First-principles data

At the DFT-r2SCAN level, Ni diffusion along the coincidence interface of Cu(111) with β-Si₃N₄(0001) (9:1 lattice match, 0° rotation, strains of -0.3% and -0.3% in Si₃N₄) (remark: this method missed its lab check; an idealized interface) shows a migration barrier of the pair of substitutional Ni and a vacancy on Cu sites (along [-101]) of 1.35 eV, a migration barrier of the pair of substitutional Ni and a vacancy on Cu sites (along [1-21]) of 1.35 eV, a migration barrier of the Ni interstitial or interstitialcy (along [-101]) of 2.09 eV and a migration barrier of the Ni interstitial or interstitialcy (along [1-21]) of 2.09 eV.